crystal	symmetry	method	theoretical band gap [eV]	experiment
Si12B13O24N13	P-6, hexagonal	DD-r²SCANH	6.39	-
wurtzite MgTe	P63mc	DD-RSH-CAM with spin-orbit coupling	3.73	band gap 3.49 eV (β, wurtzite, direct)
Cd30SnSe21S11	Cm, monoclinic	r2SCAN	0.89	-
Sc5AlN6	C2/m, monoclinic	HSE06	1.26	-
Rb8Hg4AlVSi2Te16	P-42m	HSE06	1.29	-
Al7As5S3	Pmc21	HSE06	2.86	-
Pt2BrCl3	Cmc21, orthorhombic	HSE06	2.48	-
CaAs2O6	P-31m, trigonal	r2SCAN	4.49	-
LiZr2N3	P-3m1	DD-r²SCANH with spin-orbit coupling	2.94	-
Ni13Ir8Si2B6	Fm-3m, cubic	r2SCAN	0.00	-
RuVO2F6	Amm2	HSE06	2.59	-
Ga23Sn6IrO48	P1, triclinic	r²SCANh	1.21	-
RbKLiAlAs2	Cmce, orthorhombic	HSE06+D3	2.26	-
AgMgBeAlTe4	P3m1	r²SCAN+rVV10	0.39	-
SiC	Iba2, orthorhombic	HSE06	3.30	SiC (hexagonal, P63mc): band gap 2.86 eV (single crystal, 300 K, indirect, optical absorption)
anti-K2NiF4-type Sr4P2O	-	HSE06	1.92	-
CsNbO3	Fd-3m, cubic	r²SCAN+rVV10	3.42	-
β-CsBiS2	-	DD-r²SCANH with spin-orbit coupling	2.66	band gap 1.43 eV (β, CsSbS2 type)
BiAuO2	Immm	HSE06 with spin-orbit coupling	0.74	-
cubic Rb2Se	-	HSE06	2.67	-
Zn5TeS6	C2/c	r²SCAN+rVV10	0.92	-
CuScW2O8	C2/c	HSE06	1.88	-
K5NaLiAl3Ge2O12	P1, triclinic	HSE06	4.84	-
BaMn3Co8Ge3As2	P4/nmm, tetragonal	r2SCAN	0.00	-
LaTiSbO6	P312, trigonal	r2SCAN	3.47	-
KSr7Bi3Te3	R3, rhombohedral	HSE06	1.63	-
Li2PbTe2	P-3m1, trigonal	r2SCAN	1.98	-
InAlBr6	R3	HSE06	4.06	-
K3Ca12Bi4Se3Br9	R32, rhombohedral	r2SCAN	1.88	-
TaPt7	P-6m2, hexagonal	r2SCAN	0.00	-
CaMg6Cu6	Immm, orthorhombic	r2SCAN	0.00	-
Ba2CdZrO5	Ima2	HSE06	3.40	-